Computed values

According to a mean-field microkinetic model on rev-vdW-DF2 (worse than guessing on published processes), two-step thermal ALD of IrSi on the Si termination of IrSi(011) (axis convention b < a < c) with the (C5H5)Ir(CO)2 half-cycle followed by the SiH4 half-cycle (doses: 10 Pa for 2 s then 100 Pa for 10 s, with 5 s purges) (remark: this model missed its lab check; growth from the precursor alone may be false; the precursor already loosens a ligand as it lands; the model has no sink for the precursor's carbon, so any that stays limits growth; no growth of IrSi, with solid SiC favoured; that may be false, as this functional puts deposition too far uphill) has a net Ir growth per cycle (100 °C) of 0.00 atoms/nm² and a net Si growth per cycle (100 °C) of 0.00 atoms/nm². According to a mean-field microkinetic model on optB88-vdW//rev-vdW-DF2 (worse than guessing on published processes), three-step thermal ALD of Ir on the Ir(111) surface (Ir(acac)(CO)2 → O2 → NH3) (doses: 10 Pa for 2 s then 100 Pa for 10 s then 100 Pa for 10 s, with 5 s purges, acac: acetylacetonate) (remark: this model missed its lab check; the model has no sink for the precursor's carbon, so any that stays limits growth; self-limited growth, with solid C favoured) has a net Ir growth per cycle (200 °C) of 1.9 atoms/nm².